Within ωB97X-D3(BJ), gaseous Ta(SiMe3)F4 (name: tetrafluoro(trimethylsilyl)tantalum) is found to have a Ta–Si distance of 2.616 Å, a shortest Ta–F bond length (central atom to ligand) of 1.866 Å, a max. central atom-ligand distance d(Ta-F) of 1.884 Å, a smallest angle between two Ta–F bonds at the same Ta atom of 91 degrees, a maximum bond angle θ(F-Ta-F) of 172 degrees and a F-Ta-Si bond angle (min.) of 83 degrees. Within ωB97X-D3(BJ), gaseous Ta(SiH3)F4⁺ (doublet, rearranged, cation of: tetrafluoro(silyl)tantalum) is found to have a Ta–Si distance of 3.842 Å and a minimum Ta-F distance of 1.819 Å.